DFT results

Task: estimate the HSE06 result for ordered Mg$_{0.25}$Zn$_{0.75}$S$_{0.25}$Se$_{0.75}$(010) (Cm) (4.0 Å thin film).
Answer: calculated band gap 3.9 eV

Task: estimate the vdW-DF3-opt2 result for the (001) surface of Zr6Ru5Pd (Immm) (13.8 Å film).
Answer: average DOS within approximately ±0.2 eV of the Fermi level 0.668 states/eV per atom

Task: estimate the PBEsol result for ZnInBr$_{3}$ (P1).
Answer: lattice parameter along the a axis 6.479 Å, unit-cell edge length b 6.597 Å and unit-cell parameter c 8.328 Å

Task: estimate the r2SCAN+rVV10 result for In substituting for Ge in YMnGeO5 (P-1) (1 in 4).
Answer: total spin moment per cell 1 μ_B and largest local spin magnetic moment μ$_{spin}$ 3.369 μ_B